Within optB88-vdW, Te substituting for S in 2H-TaS2 (P63/mmc) (1 in 16) (remark: doubtful: the cells may differ in a second way, such as a distortion that only some of them made, so their differences needn't come from the stated change) is found to have a ΔE_sub of 1.66 eV.
A substitutional Hg impurity at the Zn site in Ni₂AuZn (P4/mmm, No. 123) (on 1 of 8 sublattice sites) was studied in GGA-PBEsol, where its cell length a equals 3.799 Å, its length of lattice vector c equals 3.564 Å, its average nearest-neighbor distance at the 12-coordinate dopant site equals 2.703 Å and its change in average atomic volume equals 1.698 %.
Cu₃AgAl₃ (P1, No. 1) was studied in r2SCAN meta-GGA, where its average distance between Cu and its 12 nearest neighbours equals 2.684 Å.
Within GGA-PBEsol, a neutral single vacancy in face-centered cubic Rh (27-atom host supercell) is found to have a mean density of states in a window of roughly ±0.4 eV centred on E_F of 1.437 states/eV per atom.
Within GGA-PBEsol, a substitutional Ag impurity at the In site (4-fold site) in MgLa₂Zn₄In₃ (C222, No. 21) (on 1 of 9 sublattice sites) is found to have a ΔE_sub of 0.72 eV.
Within HSE06 hybrid DFT, W substituting for Cu in stannite Cu2CdSiTe4 (I-42m) (10% W) (remark: doubtful) is found to have a theoretical largest energy gap near the Fermi level of 0.415 eV and a theoretical HOMO-LUMO gap of 0.000 eV.
Within HISS, the (11-20) facet of ScHfN (P3m1, No. 156) (4.8 Å slab) (remark: doubtful: it includes the strain energy of another functional's geometry) is found to have a surface energy of 2.08 J/m2.
A substitutional Ir impurity at the Ru site in CaRuGa₂ (R-3m, No. 166) (on 1 of 8 sublattice sites) was studied in r2SCAN+SOC, where its mean density of states in a window of roughly ±0.4 eV centred on E_F equals 0.438 states/eV per atom.
The (11-20) facet of RhPt₃ (R-3m, No. 166) (5.5 Å slab) was studied in r2SCAN meta-GGA, where its theoretical E_gap equals 0.00 eV.
Pt6AgSn (P4/mmm) was studied in HSE06 hybrid DFT, where its mean density of states in a window of roughly ±0.4 eV centred on E_F equals 0.689 states/eV per atom.
The (11-20) facet of Y₂ScN₃ (P-3m1, No. 164) (10.0 Å slab) was studied in DFT-LDA, where its electron affinity χ equals 2.78 eV.
Within GGA-PBEsol, a substitutional B impurity at the Si site (next to 3 Ge and 1 Sn) in ordered Si₀.₅Ge₀.₂₅Sn₀.₂₅ (R-3m, No. 166) (on 1 of 16 sublattice sites) is found to have a mean density of states in a window of roughly ±0.4 eV centred on E_F of 0.104 states/eV per atom.
Within MS0, the (100) surface of CaPtAl (P4/nmm) (10.5 Å film) is found to have a mean density of states in a window of roughly ±0.2 eV centred on E_F of 0.553 states/eV per atom.
NaAlSe₂ (I-42d, No. 122) was studied in sX-LDA, where its theoretical E_gap equals 3.15 eV.
The (110) facet of Sc₃Te₂Se₂ (C2/m, No. 12) (11.1 Å slab) was studied in r2SCAN meta-GGA, where its theoretical E_gap equals 0.00 eV.
Co substituting for Bi in tetragonal zircon BiVO4 (I41/amd) (1 in 8) was studied in r2SCAN meta-GGA (remark: doubtful: the result may have an error that comes from the set-up or the analysis), where its average nearest-neighbor distance at the 8-coordinate dopant site equals 2.308 Å.